Computed values

At the r²SCAN level, In₈Sr₃ [Immm] shows a bulk resistivity times mean free path along the axis where the product is largest of 102 ×10⁻¹⁶ Ω m².